Calculated properties

tetragonal (P42/nmc) Hf0.5Zr0.5O2 with Ca on 6.25% of the cation sites and compensating vacancies on 3.12% of the O sites, clamped to the polar phase's (111) plane at 0% biaxial strain, in its own lowest orientation, one quasi-random Hf15Zr15Ca2O62 cell | r2SCAN+rVV10 (remark: this method missed its lab check; the tetragonal cell is distorted, and is tetragonal only on average) | total energy relative to the ferroelectric orthorhombic (Pca2_1) film -15.5 meV per formula unit
rupture of the Si-N bond between SiF2 and NH in ring SiF2NH(SiH2NH)3 (cluster model of silicon nitride) by HF with H3O⁺ in water, associative route in 1 M pre-associated etchant with 3 extra explicit solvent waters | r2SCAN-D4/SMD//B3LYP-D4 (remark: this method missed its lab check; no saddle was found, so a constrained structure stands in for it) | free energy of the third transition state (Si-N bond breaking) with respect to the isolated reactants at 25 °C 1.0 kJ/mol
homogeneous gas-phase protolytic reaction between GaH2F and H2 producing GaH3 and HF | CCSD(T)//ωB97X-D3(BJ) (remark: the same calculation in ωB97M-V missed its lab check on activation energies; its basis overbinds saddles with such heavy atoms, so the barrier is probably too low) | activation enthalpy ΔH‡ at 298 K for the singlet pathway from isolated reactants 104.7 kJ/mol
an extra Ir atom in amorphous AlN, charge -1, mean over cells' lowest sites | r2SCAN meta-GGA (remark: a learned potential made the glass) | net atomic charge of Ir from Bader analysis -1.36 e | total magnetic moment 0.0 μ_B
hydroxylated monoclinic HfO2(-111) slab carrying 2.3 bridging and 2.3 terminal OH groups per square nanometer, band of the bend of OH bonded to two Hf (one mode per cell) at the reacting site after the step O-MoF5* + H2O → O-MoF4(OH)* + HF (earlier: MoF6 binds at O-H and loses F as HF), slab model with a cell area of 1.3 nm² | rev-vdW-DF2 (remark: not checked against measurements; other bonds also changed, which the equation doesn't show; the product may have lower forms) | IR band intensity per simulation cell (electric field along the surface normal) 5.8 km/mol
hydroxylated anatase TiO2(001) with 4.7 terminal OH/nm², reaction OH* + AcOH → OAc* + H2O (surface group's replacement), 1.28 nm² simulation cell | r2SCAN+rVV10 (remark: the saddle covers only a later part of the step) | ZPE correction to the activation barrier, relative to the adsorbed state -0.02 eV | zero-point energy correction to the transition-state energy relative to the separated reactants 0.02 eV
amorphous InGaZnO4 with 6.9 OH/nm², band of the antisymmetric C-H stretch of CH3 bonded to Si (4 modes per cell) at the reacting site before the step O-H* + O-SiMe2(NMe2)* → (O)2SiMe2* + HNMe2 (earlier: SiMe2(NMe2)2 binds at O-H and loses NMe2 as HNMe2), slab model with a cell area of 1.2 nm² | DFT (PBEsol) (remark: one small patch, and a learned potential made the glass) | bond length averaged over the stretching bonds 1.104 angstrom
bare (110)-oriented RuAl surface, ordered monolayer of the phosphonic acid C10H6F17O3P (R-PO(OH)2 → RPO3H* + ½ H2, R = 1H,1H,2H,2H-perfluorodecyl), 3.19 molecules per square nanometre, with 2 in the computational cell | rev-vdW-DF2 (remark: this kind of calculation missed its lab check; r2SCAN+rVV10's magnetism here may be an artefact; such changes were mostly too negative) | overlayer-induced change in work function ΔW -0.11 eV
N(CH3)4⁺-assisted Si–N cleavage by aqueous OH⁻ in the Si(CH3)(OH)2-NHSiH3 model of SiCN, associative route in 1 M pre-associated etchant with 3 extra explicit solvent waters | B3LYP-D4/C-PCM (remark: this method missed its lab check; ωB97M-V's Si-N barriers are far below those from measured etch rates) | Gibbs free energy increase at 25 °C between the two points that define the ωB97M-V barrier 89.9 kJ/mol
atomic H overlayer on the Si-terminated (011) facet of PtSi, axes b < a < c, 10.1 H atoms/nm² | r2SCAN+rVV10 on rescaled rev-vdW-DF2 geometries (remark: the same calculation in rev-vdW-DF2 missed its lab check on pure metals; metastable, as a structure with two adatoms bonded lies lower) | mean E_ads per H vs. ½ H2(g), negative = exothermic -0.40 eV
clean Ge(111)-2×2 adatom surface, reaction P(SiH3)3(g) → P(SiH3)2* + SiH3* (dissociative adsorption; P(SiH3)2 goes to the Ge adatom and SiH3 to the Ge rest atom) at an adatom and the nearest rest atom (bare Ge and bare Ge), 1.66 nm² simulation cell | HSE06-D3(BJ)//r2SCAN+rVV10 (remark: not checked against measurements) | precursor-state adsorption energy before reaction (negative = bound) -1.14 eV | reaction energy relative to the separated reactants -1.86 eV
monoclinic ZrO2, titanium-on-zirconium substitution neighboring an yttrium-on-zirconium substitution, charge 0, spin 1/2, about C1 symmetry, nucleus: O with 3 Zr at 2.06 to 2.15 Å, 2.7 Å from the atom with the most spin | PBEsol on HSE06 geometries (remark: a lower, rearranged state exists) | ¹⁷O A_iso -3.00 MHz | ¹⁷O anisotropic HFCC A_aniso (A∥ = A_iso + 2A_aniso) -7.08 MHz | electric quadrupole interaction constant eQV_zz/h of O-17 0.57 MHz | spin density integrated over the atom's Voronoi cell 0.043 electrons